Computed values

At the r2SCAN+rVV10 level, the TiN(100)/CuCrO2(1-102) interface (remark: this method failed a lab check: work of separation) shows a work of separation of 2.17 J/m².

At the r²SCAN level, GaAlTeO6 (space group P42nm) shows a volume of 10.0 Å³ per atom.

According to r2SCAN+rVV10 with HSE06 band edges, R-3c LaAlO3(10-11) on P63/mmc WS2(0001), fit 2 has a valence offset (film less substrate) of -1.71 eV and a conduction offset (film less substrate) of 2.03 eV.

At the r2SCAN+rVV10 level, Pmmn Cu3Al(100) on F-43m AlSb(111)B shows a shortest distance across of 2.46 Å and an interface dipole of -0.217 eV.

According to r2SCAN+rVV10, Fm-3m CaF2(110) on R3m BaTiO3(11-20) has a work of separation of 1.04 J/m², a shortest distance across of 2.23 Å and an interface dipole of -1.00 eV.

At the r2SCAN+rVV10 with HSE06 band edges level, ZnO(10-10)/Cu2CdGeS4(110) shows a valence offset (film less substrate) of -1.27 eV and a conduction offset (film less substrate) of -0.448 eV.

At the r2SCAN+rVV10 level, the Au(111)/Ge(111) interface, fit 3 (remark: this method failed a lab check: work of separation) shows a work of separation of 2.12 J/m².

At the r2SCAN+rVV10 level, the InGaSb2(001) [zincblende (100)]/MgSe(100) interface shows a work of separation of 0.332 J/m², a shortest distance across of 2.74 Å and an interface dipole of 0.686 eV.